Simulation summary

TaV4Ga3 (Immm), (100) surface, 8.5 Å film | PBEsol | E_surf: 2.25 J/m²
hexagonal CoPt5 (P-62m, no. 189), (10-10) slab, 4.1 Å thick layer | PET-OMat-S (machine-learned potential) | E_surf: 2.02 J/m²
FeTeO3F (P21/c), (001) surface, 18.5 Å film | r2SCAN+rVV10 (remark: not the ground state; doubtful: it includes the strain energy of another functional's geometry) | E_surf: 1.49 J/m²
rhombohedral Mg5In (R32, no. 155), (10-10) slab, 9.5 Å thick layer | WC (remark: doubtful: it includes the strain energy of another functional's geometry) | E_surf: 0.82 J/m²
IrCo7Ni2 (C2/m), (100) surface, 18.7 Å film | HISS (remark: doubtful: it includes the strain energy of another functional's geometry) | E_surf: 2.13 J/m²
2H delafossite CuAlO2, (10-10) slab, 12.3 Å thick layer | LDA (remark: doubtful: it includes the strain energy of another functional's geometry) | E_surf: 1.29 J/m²
monoclinic Nb2W6Mo3 (C2/m, no. 12), (110) slab, 8.8 Å thick layer | BEEF-vdW (remark: doubtful: it includes the strain energy of another functional's geometry) | E_surf: 3.27 J/m²
Ca2Ni (Cmcm), (001) surface, 6.0 Å film | PBEsol | E_surf: 0.65 J/m²
Ta2Ge (Pnma), (100) surface, 10.2 Å film | HSE06 (remark: doubtful: it includes the strain energy of another functional's geometry) | E_surf: 3.23 J/m²
hexagonal Ti2NSb (P63/mmc, no. 194), (11-20) slab, 8.0 Å thick layer | BEEF-vdW (remark: doubtful: it includes the strain energy of another functional's geometry) | E_surf: 1.36 J/m²
HfAgZn (P-6m2), (11-20) surface, 11.3 Å film | vdW-DF3-opt2 (remark: doubtful: it includes the strain energy of another functional's geometry) | E_surf: 1.74 J/m²
hexagonal Sc3ZnAl3Si2 (P-62m, no. 189), (10-10) slab, 5.8 Å thick layer | MACE-MPA-0 (machine-learned potential) | E_surf: 1.38 J/m²